Simulation summary

Ce2NpHfN6 (space group P21/c)
functional: DFT-r2SCAN
energy above the hull (EAH): 22 meV atom⁻¹
cohesive energy per atom: 6.33 eV per atom
mass per unit volume: 9.43 g/cm^3
E_form (SOC): -1.618 eV per atom

C9H10BrNO (space group Cc)
functional: r2SCAN+rVV10
energy offset between the first and second valence bands: 0.00 eV

Cu2IrTi3 (space group Cmmm, no. 65)
functional: DFT-r2SCAN
DOS(EF): 0.74 per eV per atom

V3TiNa3O8 (space group C2/m, no. 12)
functional: r2SCAN+U shifted to the HSE06 gap
calculated onset–gap separation (E_onset − E_gap): 0.53 eV
absorption threshold for vertical transitions at α = 10 μm⁻¹: 2.93 eV
direct absorption coefficient at 589 nm: 0.00 per μm
ideal solar cell efficiency for a 0.5 μm thick absorber with direct absorption only: 4.9 %

KBe2AsH2 (space group Cmcm)
functional: DFT-r2SCAN
n(H 1s) per atom summed over filled states: 1.0
hydrogen 1s band centre (filled states only, valence band top at zero): -4.99 eV

Cu2Pt6Rh (space group P42/mnm, no. 136)
functional: DFT-r2SCAN
C_abs/V of a small sphere in water (400–700 nm): 11 μm²/μm³
C_abs/V of a small sphere in water (700–1350 nm): 2.1 μm²/μm³

Y5SiTe5 (space group C2/m, no. 12)
functional: r2SCAN+rVV10
average Y Bader charge: 1.77 e
average Si Bader charge: -2.16 e
average Te Bader charge: -1.33 e

Pt2PdLa (space group R-3m, no. 166)
functional: DFT-r2SCAN
CIELAB lightness L*: 81
redness (a*): 1
CIE b*: 4
C* value in CIELAB color space: 4

SnGa3Ag4Ca2 (space group P-4m2, no. 115)
functional: DFT-r2SCAN
average Ca Bader charge: 1.44 e
average Ag Bader charge: -0.65 e
average Ga Bader charge: -0.07 e
average Sn Bader charge: -0.06 e

Sn2Zr5Si2 (space group Cmce, no. 64)
functional: DFT-r2SCAN
unscreened free-carrier plasma energy ħω_p: 2.77 eV
smallest eigenvalue of the unscreened plasma frequency tensor: 1.95 eV
lowest plasmon frequency: 16.65 eV
solar absorptance αs (opaque): 48 %
daylight transmittance of a 10 nm film: 28 %
spectral width of the hyperbolic regime: 0.00 eV

U2Cu4As5 (space group I4/mmm)
functional: DFT-r2SCAN
shortest Cu–As bond length: 2.43 Å
dNN(As–As): 2.83 Å
shortest U–As bond length: 2.99 Å

RbYNb6Cl18 (space group R3)
functional: r2SCAN+rVV10
volume per atom: 24.2 Å^3/atom